Calculated properties

RPBE//r2SCAN+rVV10 gives the ligand transfer F* + TiCl4 → Cl* + TiFCl3, which hands Cl to a top Ga atom (originally bonded to 5 F) on fivefold-coordinated site on GaF3(01-12) (2.01 nm² cell) (remark: r2SCAN+rVV10 missed its lab check on barriers; a more strongly bound state lies off this path; no saddle was found; the ligand ends on another atom) an overall barrier (largest rise from any state to a later one, desorption included) of 0.41 eV. DD-r2SCAN predicts that a Nb dopant on a Ga site in beta-Ga2O3 (on the Ga site with 6 O neighbours at a mean 2.00 Å, net spin 0 μB at charge +2 and 1 μB at charge +1) has a transition level above valence band (+2/+1) of 3.61 eV and a transition level below conduction band (+2/+1) of 1.93 eV. r2SCAN molecular dynamics gives a recoiling N atom in GaN [P63mc] (wurtzite structure, bonded to 4 Ga, 192-atom cell at 0 K, kicked about 3° off the line of one of its bonds, away from that neighbour, 68° from pointing at a bonded neighbour, 107° from the c axis, on a line that passes 1.4 Å from the N atom 4.3 Å ahead, one trajectory after a recoil of 17.2 eV) a potential energy over the perfect crystal's (at 291.72 fs) of 12.23 eV and a potential energy over the perfect crystal's (at 439.48 fs) of 11.38 eV. GGA-PBEsol predicts that the ledge along [1-210] characteristic of vicinal planes tilted towards (10-10) from the (10-11) face of Co [P63/mmc] (unreconstructed, terrace ending in a close pair of planes, one layer high, from the vicinal (20-21) surface with terraces 8.0 Å wide, lowest-energy edge termination in PBEsol, whose least coordinated atom is Co with 8 neighbours) (remark: the same calculation in r2SCAN+rVV10 missed its lab check; depends on the convention for the terraces' area, here their perpendicular projection) has a step formation energy per period of 103 meV and a step formation energy per length of 42.0 meV/Å. r2SCAN+rVV10//rev-vdW-DF2 predicts that the reaction Al(CH3)2Cl* → Al(CH3)2* + Cl* on Al-terminated RuAl(100) precovered with 2.5 acac per nm² (1.61 nm² cell, acac: acetylacetonate) (remark: the same calculation in rev-vdW-DF2 missed its lab check on clean surfaces' barriers; the saddle has no imaginary mode on a rigid slab; it binds differently on the clean surface; the clean surface's cell may differ in width) has an energy of the transition state less that on the clean surface, both relative to the gas of 0.11 eV. binary-encounter-Bethe (BEB) theory on Hartree-Fock orbitals with an ωB97M-V threshold gives gaseous c-C2H4O (name: ethylene oxide) (remark: not checked against measurements) an electron-impact ionization rate coefficient (Maxwellian electrons, kT = 2 eV) of 8.5e-17 m³/s, an electron-impact ionization rate coefficient (Maxwellian electrons, kT = 3 eV) of 8.1e-16 m³/s, an electron-impact ionization rate coefficient (Maxwellian electrons, kT = 5 eV) of 6.1e-15 m³/s and an electron-impact ionization rate coefficient (Maxwellian electrons, kT = 10 eV) of 3.7e-14 m³/s. HSE06 on r2SCAN geometries predicts that Mo-doped Zn2SnO4 (P4122), 6.25% Mo_Zn, 1.5×10²¹ cm⁻³ (periodic array of neutral dopants, site beside 6 O, at the undoped r2SCAN lattice, no spin-orbit coupling) (remark: not checked against measurements) has a Fermi level above the conduction band edge (undoped host with as many electrons in rigid bands) of 1.385 eV and a density of states at the Fermi level (undoped host with as many electrons in rigid bands) of 2.2e+21 per eV per cm³. r²SCAN gives Ag diffusing by the vacancy mechanism in RuSi [Pm-3m] (on Si's site, paired with a vacancy of Si) (remark: not checked against measurements; may not be converged with the cell's size) a solute-vacancy binding energy (positive if they attract) of -0.31 eV. r²SCAN gives a defect pair of a Ti dopant on an Al site and a C dopant on a N site in wurtzite AlN [P63mc] (charge -1, Cs symmetry, atom: the defect's C, with 3 Al and 1 Ti as neighbours) an on-site force constant (stiffest axis, with all other atoms held) of 26.3 eV/Å², an on-site force constant (middle axis, with all other atoms held) of 25.1 eV/Å² and an on-site force constant (softest axis, with all other atoms held) of 21.5 eV/Å². HSE06 on r2SCAN geometries gives an excess Mo atom in non-crystalline TiSi2O6 (charge +2, Fermi level at mid-gap, mean over cells' lowest sites) (remark: not checked against measurements; a learned potential made the glass) a solution energy (against a free Mo atom) of -4.58 eV. r²SCAN gives solute La atoms in Nb [Im-3m] (remark: this method missed its lab check on differences between solutes) an equilibrium activation energy of diffusion by vacancies, from its most stable site of 2.90 eV. RPBE//rev-vdW-DF2 gives the reaction Ti(C6H6)2* → Ti(C6H6)* + C6H6* on Si-terminated C54-TiSi2(111) precovered with 1.7 C6H6 per nm² (1.82 nm² cell) (remark: the path may rise further; only an estimate, as no saddle converged; the reactant is unbound in this method, so this means little) an activation barrier from the adsorbed reactant of 0.77 eV.